Simulation summary

- orthorhombic IrNiPd4 (Amm2, #38): DFT (r2SCAN) density of states within about 0.4 eV of the Fermi level 1.081 states/eV per atom, spin polarisation near the Fermi level -25.13 %, largest spin moment on one atom 1.205 μB, energy of mixing from IrNi5 and IrPd5 in the Amm2 structure -1.058 meV/atom
- Ta4N5, (100) film, around 14 angstroms thick, outermost nitrogen swapped out for oxygen: DFT-PBEsol density of states within about 0.2 eV of the Fermi level 0.336 states/eV per atom